{"compound": "monoclinic HfO2", "system": "W–H complex (W(Hf)–H(i)), C1 geometry, q = 0", "method": "PBEsol at r2SCAN's lattice", "H–W bond length at the defect [Å]": 1.672}